Crystal; Symmetry; Method; max. atomic spin moment m_s [Bohr magnetons]
Li5FeTi6O16; Pm; r2SCAN meta-GGA; 4.040